r2SCAN-D4//ωB97X-D3(BJ) run on gas-phase silylation MoH2(EtCp)2 + SiH4 → MoH2(EtCp)(SiH3) + EtCpH, EtCpH: 1-ethylcyclopentadiene (remark: not checked against measurements; the saddle lies below the separated products; part of the path wasn't followed, so the barrier may be higher) finished: enthalpy of activation at 298 K (triplet pathway, from separated reactants) = 193.0 kJ/mol
ωB97M-V//ωB97X-D3(BJ) run on gas-phase formation of Al(NH2)2Cl and CH4 from Al(CH3)(NH2)Cl and NH3 by protonolysis (remark: this method missed its lab check on activation energies) finished: singlet TS enthalpy relative to isolated reactants (T = 298 K) = 35.2 kJ/mol
PBE0-D3(BJ)//ωB97X-D3(BJ) run on gas-phase ligand exchange between SiH(OCH3)3 and AlH3 to form SiH2(OCH3)2 and AlH2(CH3O) (remark: not checked against measurements; the saddle lies below the separated products) finished: singlet TS enthalpy relative to isolated reactants (T = 298 K) = -46.8 kJ/mol
PW6B95-D3(BJ)//ωB97X-D3(BJ) run on gas-phase abstraction MoHCp(CO)3 + CH3 → MoCp(CO)3 + CH4 (remark: the same calculation in ωB97M-V missed its lab check on activation energies) finished: ΔH‡ (298 K, doublet path, vs. separated reactants) = -3.1 kJ/mol
PBE0-D3(BJ)//ωB97X-D3(BJ) run on gas-phase Ru(cod)(CO)2 + CH4 oxidative addition yielding RuH(CH3)(cod)(CO)2, cod: 1,5-cyclooctadiene (remark: the same calculation in ωB97M-V missed its lab check on activation energies) finished: singlet TS enthalpy relative to isolated reactants (T = 298 K) = 60.9 kJ/mol
ωB97M-V//ωB97X-D3(BJ) run on gas-phase ligand exchange between Ti(CH3)Cl3 and SiCl4 to form TiCl4 and SiCl3CH3 (remark: not checked against measurements) finished: singlet TS enthalpy relative to isolated reactants (T = 298 K) = 151.2 kJ/mol
PBE0-D3(BJ)//ωB97X-D3(BJ) run on the gas-phase protolysis TiCl3F + HF → TiCl2F2 + HCl (remark: the same calculation in ωB97M-V missed its lab check on activation energies) finished: singlet TS enthalpy relative to isolated reactants (T = 298 K) = 23.6 kJ/mol
PW6B95-D3(BJ)//ωB97X-D3(BJ) run on abstraction Si(CH3)4(g) + Cl(g) → Si(CH2)(CH3)3(g) + HCl(g) (remark: the same calculation in ωB97M-V missed its lab check on activation energies; the saddle lies below the separated products) finished: ΔH‡ (298 K, doublet path, vs. separated reactants) = -25.2 kJ/mol
CCSD(T)//ωB97X-D3(BJ) run on gas-phase formation of TaF3I2 and HF from TaF4I and HI by protonolysis (remark: the same calculation in ωB97M-V missed its lab check on activation energies; the saddle lies below the separated products; its basis overbinds saddles with such heavy atoms, so the barrier is probably too low) finished: singlet TS enthalpy relative to isolated reactants (T = 298 K) = 31.9 kJ/mol
ωB97M-V//ωB97X-D3(BJ) run on vapor-phase HCOOH addition to MoO2Br2 producing MoO(HCOO)(OH)Br2 (remark: not checked against measurements) finished: singlet TS enthalpy relative to isolated reactants (T = 298 K) = 14.6 kJ/mol
ωB97M-V//ωB97X-D3(BJ) run on bimolecular gas-phase insertion step SiF2 + VOCl3 → VO(SiClF2)Cl2 (remark: this method missed its lab check on activation energies) finished: singlet TS enthalpy relative to isolated reactants (T = 298 K) = 11.3 kJ/mol
CCSD(T)//ωB97X-D3(BJ) run on the gas-phase protolysis Si(OCH3)2(OH)2 + H2O → Si(OCH3)(OH)3 + CH3OH (remark: the same calculation in ωB97M-V missed its lab check on activation energies) finished: singlet TS enthalpy relative to isolated reactants (T = 298 K) = 80.8 kJ/mol
ωB97M-V//ωB97X-D3(BJ) run on gas-phase silylation Co(tmeda)Cl2 + SiHCl3 → Co(SiCl3)(tmeda)Cl + HCl, tmeda: tetramethylethylenediamine (remark: not checked against measurements) finished: ΔH_act at 298 K (quartet PES, separated reactants as zero) = 151.7 kJ/mol
PW6B95-D3(BJ)//ωB97X-D3(BJ) run on Pt(PF3)3 + CH3CH2I → Pt(C2H5)I(PF3)3 (gas phase, oxidative addition) (remark: the same calculation in ωB97M-V missed its lab check on activation energies; backside and radical paths weren't searched) finished: singlet TS enthalpy relative to isolated reactants (T = 298 K) = 97.9 kJ/mol
r2SCAN-D4//ωB97X-D3(BJ) run on gas-phase abstraction TaH3Cp2 + CH3 → TaH2Cp2 + CH4 (remark: the same calculation in ωB97M-V missed its lab check on activation energies; strong spin-orbit coupling is left out) finished: ΔH‡ (298 K, doublet path, vs. separated reactants) = 0.5 kJ/mol
r2SCAN-D4//ωB97X-D3(BJ) run on gas-phase ligand exchange Rh(C2H4)2(acac) + Si2H6 → RhH(C2H4)2 + CH3C(O)CHC(CH3)OSiH2SiH3, acac: acetylacetonate (remark: not checked against measurements; the saddle lies below the separated products) finished: singlet TS enthalpy relative to isolated reactants (T = 298 K) = 79.5 kJ/mol